First-principles data

crystal; space group; case; theory; remark; energy relative to the unstrained cell [meV/atom]; uniaxial stress, positive in tension [GPa]
rhombohedral Bi3SbSe2Te4; #160; uniaxial strain ∥ [1-100]: -0.75%; r²SCAN+D3(BJ); -; 0.322; -0.423
monoclinic PbN3Cl; #11; uniaxial strain ∥ [001]: +2.4%, transverse dimensions constant; SevenNet-l3i5 (machine-learned potential); doubtful: it relaxed to a cell whose proportions differ from the given one's by over 8%; 1.038; 0.704